Calculated properties

r2SCAN+rVV10 predicts that monoclinic Sn$_2$Ag$_2$Te$_3$ [P2$_1$/c, no. 14] has a shear modulus of 10.5 GPa, a Young's modulus of 28.6 GPa, a Poisson ratio of 0.37, a density of 6.85 g/cm³, a hydrostatic bulk modulus of 32.3 GPa and a universal anisotropy index of 3.1.
DFT-r2SCAN gives monoclinic Ga$_7$Au$_4$Y$_3$ [C2/m, no. 12] a shear modulus of 47.2 GPa, a Young's modulus of 122 GPa, a Poisson ratio of 0.30, a density of 9.61 g/cm³, a hydrostatic bulk modulus of 99.3 GPa and a universal anisotropy index of 0.27.
DFT-r2SCAN predicts that Y3PdZn2 [P-3m1] has a shear modulus of 36.5 GPa, a Young's modulus of 94.3 GPa, a Poisson ratio of 0.29, a density of 6.30 g/cm³, a hydrostatic bulk modulus of 75.0 GPa and a universal anisotropy index of 0.08.
DFT-r2SCAN gives tetragonal AgLa$_3$N$_3$ [P4/mmm, no. 123] a shear modulus of 61.2 GPa, a Young's modulus of 156 GPa, a Poisson ratio of 0.28, a density of 7.23 g/cm³, a hydrostatic bulk modulus of 116 GPa and a universal anisotropy index of 0.16.
DFT-r2SCAN gives CsV2SbO8 [P21/c] a shear modulus of 16.5 GPa, a Young's modulus of 40.9 GPa, a Poisson ratio of 0.24, a density of 4.08 g/cm³, a hydrostatic bulk modulus of 21.4 GPa and a universal anisotropy index of 2.3.
DFT-r2SCAN predicts that ZnTa2O6 [Imm2] has a shear modulus of 80.2 GPa, a Young's modulus of 211 GPa, a Poisson ratio of 0.32, a density of 8.01 g/cm³, a hydrostatic bulk modulus of 191 GPa and a universal anisotropy index of 1.8.
DFT-r2SCAN gives triclinic HgSrAs$_2$O$_7$ [P$\bar{1}$, no. 2] a shear modulus of 26.4 GPa, a Young's modulus of 70.6 GPa, a Poisson ratio of 0.33, a density of 5.89 g/cm³, a hydrostatic bulk modulus of 69.3 GPa and a universal anisotropy index of 0.71.
DFT-r2SCAN gives Y2IrGe [P21/m] a shear modulus of 30.5 GPa, a Young's modulus of 82.8 GPa, a Poisson ratio of 0.36, a density of 8.20 g/cm³, a hydrostatic bulk modulus of 93.8 GPa and a universal anisotropy index of 1.7.
r2SCAN+rVV10 gives triclinic C$_2$H$_7$ClN$_4$O$_4$S [P$\bar{1}$, no. 2] a shear modulus of 7.2 GPa, a Young's modulus of 19.1 GPa, a Poisson ratio of 0.32, a density of 1.88 g/cm³, a hydrostatic bulk modulus of 14.3 GPa and a universal anisotropy index of 4.5.
r2SCAN+rVV10 gives triclinic C$_{16}$H$_{14}$Cu$_2$I$_2$S$_2$ [P$\bar{1}$, no. 2] a shear modulus of 6.2 GPa, a Young's modulus of 16.2 GPa, a Poisson ratio of 0.30, a density of 2.40 g/cm³, a hydrostatic bulk modulus of 13.2 GPa and a universal anisotropy index of 1.8.
DFT-r2SCAN predicts that tetragonal Au$_2$AgY$_3$ [P4/mmm, no. 123] has a shear modulus of 32.8 GPa, a Young's modulus of 87.5 GPa, a Poisson ratio of 0.33, a density of 9.14 g/cm³, a hydrostatic bulk modulus of 86.7 GPa and a universal anisotropy index of 0.02.
r2SCAN+rVV10 predicts that tetragonal La$_2$Y$_2$CBi$_2$ [I4/mmm, no. 139] has a shear modulus of 30.2 GPa, a Young's modulus of 78.5 GPa, a Poisson ratio of 0.30, a density of 7.41 g/cm³, a hydrostatic bulk modulus of 66.0 GPa and a universal anisotropy index of 2.2.
r2SCAN+rVV10 predicts that tetragonal Sn$_2$CsCl$_5$ [I4/mcm, no. 140] has a shear modulus of 10.0 GPa, a Young's modulus of 24.8 GPa, a Poisson ratio of 0.24, a density of 3.78 g/cm³, a hydrostatic bulk modulus of 15.3 GPa and a universal anisotropy index of 0.44.
DFT-r2SCAN predicts that monoclinic ZrLaF$_7$ [P2$_1$, no. 4] has a shear modulus of 22.5 GPa, a Young's modulus of 57.4 GPa, a Poisson ratio of 0.28, a density of 3.84 g/cm³, a hydrostatic bulk modulus of 39.8 GPa and a universal anisotropy index of 4.1.
DFT-r2SCAN predicts that tetragonal Al$_4$Ga$_3$Ba$_2$Si [P$\bar{4}$m2, no. 115] has a shear modulus of 40.3 GPa, a Young's modulus of 97.9 GPa, a Poisson ratio of 0.21, a density of 4.58 g/cm³, a hydrostatic bulk modulus of 57.2 GPa and a universal anisotropy index of 0.40.
DFT-r2SCAN gives ScAlB4 [Cmmm] a shear modulus of 156 GPa, a Young's modulus of 368 GPa, a Poisson ratio of 0.18, a density of 3.41 g/cm³, a hydrostatic bulk modulus of 189 GPa and a universal anisotropy index of 1.1.